Pt2Ba6As (C2/m) was studied in r2SCAN+rVV10, where its E_exfol equals 31.8 meV/Å^2, its exfoliation energy equals 196 meV/atom, its monolayer DOS at E_F equals 0.44 per eV per atom, its monolayer work function equals 2.61 eV and its geometric thickness of one layer (without vdW radii) equals 3.34 Å.
Within DFT-r2SCAN, N on Se's site next to N on Se's site in zinc-blende ZnSe (F-43m) is found to have a minimum computed energy of the pair at 5.67 Å relative to the pair at its shortest separation (total charge -2) of -0.23 eV.
Within DFT-r2SCAN, an In2Ti6O(001) slab (C2/m) (TiIn termination above 2 Ti) is found to have a work function of 4.39 eV.
A defect pair of an arsenic-site vacancy and silicon on the gallium site (VAs–SiGa) in zincblende GaAs (F-43m) was studied in DFT-HSE06 (remark: Si_Ga–v_As can rearrange into a lower defect; v_As can rearrange into a lower defect), where its binding energy E_b ((Si_Ga-V_As)[2+] from Si_Ga[+] + V_As[+], positive = bound) equals -0.11 eV and its binding energy E_b ((Si_Ga-V_As)[0] from Si_Ga[+] + V_As[-], positive = bound) equals 0.39 eV.
Within r2SCAN+U, the (20-1) surface of Rb2Mn3O4 (C2/c) (ending in O over MnO, from the bulk band edges) is found to have an electron affinity of 1.44 eV.
Fluorine on the oxygen site (FO) in Ba4B2ON4 (Cmce) (optimal growth conditions for forming the defect) was studied in r2SCAN with HSE06 band edges (remark: further charges may be stable), where its formation energy (charge +1, Fermi level at VBM) equals -2.45 eV.
Within r2SCAN with HSE06 band edges, nitrogen on the sulfur site (NS) in GeS2 (I-42d) (optimal growth conditions for forming the defect) is found to have a formation energy (E_F = E_g/2) of 2.43 eV.
Within DFT-HSE06, a monovacancy (VSi) in diamond cubic Si (Fd-3m) (remark: the host may rearrange around v_Si(-2)) is found to have an E(2-/-) - E_VBM of 0.99 eV and an E_CBM - E(2-/-) of 0.16 eV.